Calculated properties

Ge2BiSbTe5 (P1); TM (remark: doubtful: it includes the strain energy of another functional's geometry); formation energy: -0.08 eV per atom
Lu2Pb2O5 (P4/mmm); LDA; electron effective mass: 0.25 electron masses
Ir4Co4W (Cm); PBEsol; volume: 12.5 Å³ per atom
PbTiScN (P-6m2); LDA; density of states within about 0.4 eV of the Fermi level: 0.569 states/eV per atom